We ran r2SCAN on rhombohedral InBAsSb [R3m] and found that its ⟨vF⟩ is 10.05 10⁵ m/s.

We ran PBE on cubic In3Lu [Pm-3m] (remark: doubtful) and found that its ⟨vF⟩ is 7.649 10⁵ m/s.

We ran PBE on rhombohedral CoFe3 [R-3m] and found that its ⟨vF⟩ is 2.533 10⁵ m/s and its largest atomic spin magnetic moment is 1.697 μ_B.

We ran revPBE+D3(BJ) on cubic PbIn2 [Fm-3m] (in the unit cell of Mg2Pb) and found that its ⟨vF⟩ is 10.51 10⁵ m/s.

When cubic ZrTe [Fm-3m] is calculated with WC (remark: doubtful), the ⟨vF⟩ is 6.058 10⁵ m/s.

When cubic MgNi [Pm-3m] is calculated with RPBE (remark: doubtful), the ⟨vF⟩ is 4.076 10⁵ m/s.

When tetragonal MoVN2 [P4/mmm] is calculated with PBEsol (remark: doubtful), the ⟨vF⟩ is 3.919 10⁵ m/s.

When 1T-TiSe2 [P-3m1] (-2% biaxial strain in the (0001) plane) is calculated with rev-vdW-DF2, the ⟨vF⟩ is 4.180 10⁵ m/s, the energy difference ΔE with respect to the unstrained lattice is 7.710 meV/atom and the avg. in-plane stress (+ = tension) is -2.658 GPa.

We ran PBEsol on ThSi2 [Fm-3m] (remark: doubtful) and found that its ⟨vF⟩ is 6.915 10⁵ m/s.

We ran r2SCAN on hexagonal ordered Hf0.5Ti0.5N [P-6m2] ([11-20], [1-100] shear strain component = +1.5%) (remark: doubtful) and found that its ⟨vF⟩ is 4.203 10⁵ m/s.

When trigonal MoTiN2 [P-3m1] is calculated with PBEsol, the ⟨vF⟩ is 3.854 10⁵ m/s.

We ran PBE on tetragonal AlGa2 [I4/mmm] (remark: doubtful) and found that its ⟨vF⟩ is 12.75 10⁵ m/s.